DFT results

1. fluorinated m-HfO2(001) with 7.6 bridging F/nm², B atom (in B2H6; bonded to 3 H, and to O of the surface) of reacted B2H6 (rearranged), areal coverage of 0.95 per square nanometer: HSE06 ΔSCF on r2SCAN+rVV10 geometries (remark: not checked against measurements; one of several forms of this termination; the surface is metastable, as it has a lower form; other products may be lower) B 1s XPS chemical shift referenced to the B atom bonded to B and 4 H in the free B2H6 molecule -1.41 eV